Simulation summary

formula & space group & method & result \\
\hline
Zr7CuC6 & R-3 & DFT-r2SCAN & crystal density 6.65 g/cm3; cohesion energy 7.19 eV per atom; electronic DOS g(E$_F$) 0.24 per eV per atom \\
Cs2La2S3 & P-3m1 & r2SCAN+rVV10 & E$_f$ -1.9 eV per atom \\
Nb2SiSe2 & P63/mmc & DFT-r2SCAN & cell volume per atom 20 Å³/atom \\
Sc$_6$GeTe$_5$ & C2/m, No. 12 & r2SCAN+rVV10 & shear modulus G 39 GPa; elastic modulus (E) 99 GPa \\